DFT results

With PBEsol, we obtain for ZrTa3Si3GeTe4 in Cm, No. 8 a N(E) within ~0.4 eV of EF of 0.400 states/eV per atom. Calculations on ZrSn3S6Te2 in P3m1 with rVV10 yield a N(E) within ~0.4 eV of EF of 0.256 states/eV per atom, a G_Hill of 16.05 GPa, an E_VRH of 41.69 GPa, a c11 of 87.05 GPa, a c12 of 36.14 GPa and a c13 of 16.43 GPa. With LDA, we obtain for copper germanium selenide in P31m, No. 157 a N(E) within ~0.4 eV of EF of 0.440 states/eV per atom and an energy difference ΔE with respect to the Imm2 phase of 74.95 meV/atom. Calculations on W2ReS5Te in Cm, No. 8 with LAK yield a N(E) within ~0.4 eV of EF of 0.297 states/eV per atom. With TM, we obtain for TaNb5S6 in P-31m, No. 162 (biaxially strained by +3% in the (0001) plane, cell otherwise fixed) a N(E) within ~0.4 eV of EF of 0.648 states/eV per atom, a total energy per atom referenced to zero strain of 31.60 meV/atom and a mean biaxial stress (tension positive) of 10.71 GPa. Calculations on Ba3Rh6Zn2Cd in C2/m, No. 12 with MS-PBEl yield a N(E) within ~0.4 eV of EF of 0.723 states/eV per atom. Calculations on Sc2Ru3Sn in C2/m with r2SCAN yield a N(E) within ~0.4 eV of EF of 0.732 states/eV per atom. With PBEsol, we obtain for Ti2AlN in C2/m, No. 12 a N(E) within ~0.4 eV of EF of 0.496 states/eV per atom and a maximum zone-centre phonon frequency ω_max of the modelled cell of 629.4 cm^-1. Calculations on Ti4MoWAl6 in C2/m, No. 12 with PBEsol yield a N(E) within ~0.4 eV of EF of 0.610 states/eV per atom, a G_Hill of 65.79 GPa, an E_VRH of 170.8 GPa, a maximum zone-centre phonon frequency ω_max of the modelled cell of 364.7 cm^-1, a mixing energy relative to Ti2MoAl3 and Ti2WAl3 in the Cmmm structure of 0.419 meV/atom and a νH of 0.298. With r2SCAN, we obtain for PdAl in R-3m, No. 166 a N(E) within ~0.4 eV of EF of 0.307 states/eV per atom, a G_Hill of 53.68 GPa, an E_VRH of 145.9 GPa, a c11 of 266.9 GPa, a c12 of 131.7 GPa and a c13 of 116.3 GPa. Calculations on Ni6SnSb in P-6m2 with HSE06 yield a N(E) within ~0.4 eV of EF of 0.406 states/eV per atom, a G_Hill of 72.05 GPa, an E_VRH of 191.4 GPa, a maximum zone-centre phonon frequency ω_max of the modelled cell of 260.2 cm^-1, a mixing energy relative to Ni3Sn and Ni3Sb in the P63/mmc structure of -3.19 meV/atom and a νH of 0.328. Calculations on La5YAu4Cd2 in I4mm, No. 107 (in the La5YAu4Zn2 lattice) with PBEsol yield a N(E) within ~0.4 eV of EF of 0.902 states/eV per atom.